At the r2SCAN+rVV10 level, YInSe2 (space group No. 160) shows a hydrostatic pressure coefficient of the energy gap of -134 meV/GPa, a calculated volume deformation potential of the band gap aV of 5.52 eV, a calculated direct-gap volume deformation potential aV of 4.68 eV and a bulk modulus of 41.2 GPa.

At the r2SCAN meta-GGA level, Ca2PdSnO6 (space group P21/c) shows a hydrostatic pressure coefficient of the energy gap of 19.9 meV/GPa, a calculated volume deformation potential of the band gap aV of -3.33 eV, a calculated direct-gap volume deformation potential aV of -3.33 eV and a bulk modulus of 168 GPa.